Computed values

Compound; Symmetry; Theory; Remark; Formation energy [eV per atom]; experimental value
Hg2SbBr; P3m1; DFT-PBE; -; -0.1; -
Au2HgSiTe4; I-42m; DFT-PBE; -; -0.1; -
ZrS2; P4_2/nmc; PBE+D3(BJ); -; -1.5; ZrS2 (P-3m1): formation enthalpy -135.3 kcal/mol (298 K)
RuNi3Ge4; Pm; DFT-r2SCAN; doubtful: it includes the strain energy of another functional's geometry; -0.3; -
BiAlSe3; R3c; DFT-PBEsol; -; -0.5; -
Tm3Co3Ga8; Immm; DFT-PBE; -; -0.5; -
LaPtGe; I4_1md; TPSS; doubtful: it includes the strain energy of another functional's geometry; -1.1; -
K2BrI; P4/mmm; PET-OMAD-S (machine-learned potential); -; -1.7; -